BaPb3Se3S (I4/mmm) was studied in r2SCAN meta-GGA, where its volume per atom equals 30.7 Å3/atom.
The W_Nb defect in Z-phase CrNNb (1 in every 8 substituted) was studied in r2SCAN meta-GGA, where its D(E) averaged from about 0.4 eV below to about 0.4 eV above EF equals 0.384 states/eV per atom.
Within AM05, the Pb_Sb defect in AgBaSbSr (#216) (1 in every 8 substituted) (remark: doubtful: it includes the strain energy of another functional's geometry) is found to have an energy of substitution of 0.97 eV.
ordered Mg0.5Zn0.5GaAlO4 (#44) was studied in BLYP (remark: doubtful: it includes the strain energy of another functional's geometry), where its MgGaAlO4–ZnGaAlO4 mixing energy (Imma endmembers as reference) equals -1.663 meV atom⁻¹.
Within HSE12s, K2Ag2GeS4 (Fddd) is found to have a computed smallest direct gap of 2.929 eV.
B4As3P (P63mc) was studied in MS1, where its harmonic average of the effective mass of holes over crystal directions equals 0.330 m0 and its BP–BAs mixing energy (P63mc endmembers as reference) equals 5.486 meV atom⁻¹.
Within MACE-MPA-0+D3(BJ) (machine-learned potential), ordered KHf0.5Zr0.5O3 (#8) is found to have a bulk modulus of 99 GPa.
Within r²SCAN+SOC, the neutral v_Au defect (site 2 of 2) in Au3BiPd12 (#123) (32-atom supercell) is found to have a D(E) averaged from about 0.4 eV below to about 0.4 eV above EF of 1.051 states/eV per atom.